Calculated properties

Compound, Symmetry, Functional, Theoretical HISS band gap [eV], Theoretical HISS minimum direct gap minus fundamental gap [eV]
EuGaF5, "P21, no. 4", HISS, 3.77, 0.00
LaMg2H7, "P41212, no. 92", HISS, 3.92, 0.34